Simulation summary

Q: What does RPBE give for GB diffusion of Ag in fcc Rh, Σ9 (221)[1$\bar{1}$0] symmetric tilt boundary (remark: the same calculation in r2SCAN missed its lab check)?
A: The Q along [1$\bar{1}$0] (formation + migration) is 1.98 eV, the Q along [11$\bar{4}$] (formation + migration) is 2.25 eV, the change in diffusion activation energy from bulk to boundary (direction of lowest activation energy) is -1.22 eV and the effective boundary activation energy with segregation, Q$_{gb}$ + E$_{seg}$, minus the bulk activation energy (lowest-Q direction) is -1.54 eV.

Task: estimate the GGA-PBEsol result for intergranular diffusion of Co along the Σ5 (310)[001] symmetrical tilt boundary in fcc Ir (remark: the same calculation in r2SCAN missed its lab check).
Answer: Q along [001] (formation + migration) 2.02 eV, Q along [1$\bar{3}$0] (formation + migration) 2.51 eV, change in diffusion activation energy from bulk to boundary (direction of lowest activation energy) -2.34 eV and effective boundary activation energy with segregation, Q$_{gb}$ + E$_{seg}$, minus the bulk activation energy (lowest-Q direction) -2.50 eV